alpha-aluminum fluoride, O at the F position (O_F) / r2SCAN with HSE06 band edges (remark: this method missed its lab check on levels) / zero phonon line (electron capture at charge 0) 5.28 eV / relaxation energy (electron capture at charge 0) 1.86 eV / mean phonon energy (electron capture at charge 0) 73 meV / lower bound on the Huang Rhys factor (electron capture at charge 0) 25.6 / classical barrier to nonradiative capture (electron capture at charge 0) 1.58 eV / emission width at 300 K (electron capture at charge 0) 0.92 eV
silicon carbide (SiC) (F-43m), (111) CTB, ortho-twin, ε⊥ = −3%, work term at constant σ⊥ included, boundary spacing 34 Å / r²SCAN (remark: not checked against measurements; a shift away from the gap comes only from the repetition; not converged with the faults' spacing) / computed band gap narrowing -0.062 eV / valence band edge relative to the perfect crystal's 0.003 eV / conduction band edge relative to the perfect crystal's 0.065 eV
the aqueous reaction HF + H16OSi10 (SMILES O[SiH]1[SiH]2[SiH2][SiH]3[SiH2][SiH]([SiH2]2)[SiH2][SiH]1[SiH2]3) → H15FOSi10 (SMILES O[Si]1(F)[SiH]2[SiH2][SiH]3[SiH2][SiH]([SiH2]2)[SiH2][SiH]1[SiH2]3) + H2, undissociated molecules at 1 mol/L in pure water, no explicit solvent / LC-ωPBE-D3(BJ)/SMD//B3LYP-D4 (remark: checked against only a few measurements; the continuum hydrates HF too weakly) / Gibbs energy of reaction at 25 °C -101.0 kJ/mol
process Br₂ + GaCl₂(NH₂)(H₂O) → NH₂Br + GaBrCl₂(H₂O) in the aqueous phase, 1 M undissociated species in pure water, implicit solvent only / r2SCAN-D4/SMD//B3LYP-D4 (remark: checked against only a few measurements) / Gibbs energy of reaction at 25 °C 33.0 kJ/mol
gas-phase reaction SnBr → Sn + Br / r2SCAN-D4//PBE0-D3(BJ) (remark: spin-orbit coupling is treated only roughly) / bond dissociation enthalpy at 298 K 322.3 kJ/mol
gas-phase reaction BCl2(NEt2) → BCl2 + NEt2 / ωB97M(2)//PBE0-D3(BJ) (remark: not checked against measurements) / bond dissociation enthalpy at 298 K 530.5 kJ/mol
SiO₂ on Si₀.₇₅Ge₀.₂₅(001) with the in-plane lattice parameter of the Si₀.₇₅Ge₀.₂₅ fixed to that of Si, Si dangling bond (backed by two Si and one Ge, a centre of the Pb family) near the interface, 0.9 Å into the Si0.75Ge0.25 from interface 1, total charge 0, reaction: Si-H + HF → Si-F + H2 / HISS + transition-state theory with a kT/h prefactor (remark: one path at one site in one model; the products have a lower arrangement; not checked against measurements) / log10 of the zero-point-corrected reverse rate per second (at 125 °C) -13.8 / log10 of the zero-point-corrected reverse rate per second (at 400 °C) -2.6
Si3N4 (P63/m), β-Si3N4-type structure, in uniaxial strain normal to (11-20), lateral lattice held / GGA-PBEsol / true tensile stress (at 1.2% tensile strain) 4.86 GPa / true tensile stress (at 3% tensile strain) 11.9 GPa / true tensile stress (at 6% tensile strain) 23.0 GPa / true tensile stress (at 9% tensile strain) 32.9 GPa / true tensile stress (at 12% tensile strain) 41.4 GPa / true tensile stress (at 15% tensile strain) 48.3 GPa
amorphous In₂O₃, In atom (bonded to 4 O; to 5 O without the defect; 2.58 Å from the defect) at an O vacancy holding one H (charge +1; as H on metal; the missing O was bonded to 4 In; nearest metals In at 2.0 Å, In at 2.5 Å, In at 2.6 Å, In at 3.0 Å and In at 3.7 Å) / LAK on r2SCAN geometries (remark: such values missed their lab check, which had only other elements; a learned potential made the glass) / quadrupole coupling C_Q of ¹¹⁵In -303 MHz
symmetric cleavage of gas-phase Si₂Br₆ to give SiBr₃ + SiBr₃, parent molecule: hexabromodisilane / ωB97M-V//ωB97X-D3(BJ) (remark: not checked against measurements) / bond dissociation energy at 0 K 3.18 eV
V_O in TiN(001)/a-ZrO₂/TiN(001) with 5.2 additional O/nm², N = 8.6×10¹³ cm⁻², 2.0 Å from the electrode's outermost plane at interface 2, site with 1 Ti and 2 Zr bonds / LAK (remark: one site in one model; the defect moves or rebonds away from this site; includes another atom's leaving its site; includes a wider rearrangement of the stack; not checked against measurements) / formation energy at the electrode's Fermi level (against O2 molecules) 1.75 eV / scavenging energy to move this site's O into the electrode (negative if favourable) (on an inner site of the electrode's N, which is pushed towards the interface or into it) 1.79 eV / scavenging energy to move this site's O into the electrode (negative if favourable) (in a vacancy of N that the electrode already has) -2.86 eV / energy to move this site's O to the nearer interface (negative if favourable) 0.01 eV
monoclinic (P21/c) ZrO₂ with La on 12.5% and Ge on 6.25% of cation sites and compensating vacancies on 3.12% of O sites, 0 GPa, Zr₂₆La₄Ge₂O₆₂ quasirandom supercell, single configuration / LDA / mean static permittivity (at fixed strain) 19.9 / lowest principal static permittivity (at fixed strain) 17.1 / middle principal static permittivity (at fixed strain) 20.9 / highest principal static permittivity (at fixed strain) 21.7